Calculated properties

r2SCAN+rVV10 run on bare Cu(111) slab, inhibitor layer of diethyl disulfide (bound by Et2S2 → 2 C2H5S*), 1.48 nm² cell, 0.7 molecules per nm² finished: mean S-Cu bond length to the surface = 2.24 Å, mean net Bader charge of the largest adsorbed fragment per molecule = -0.36 e, change in surface dipole moment per simulation cell from the uninhibited surface (positive when its positive end faces outward) = 0.54 e Å